Calculated properties

Sc$_2$Rb$_2$F$_4$Br$_3$Cl [#107], -3% biaxial strain in the (001) plane / DFT-LDA / mean atomic volume 22.2 A^3/atom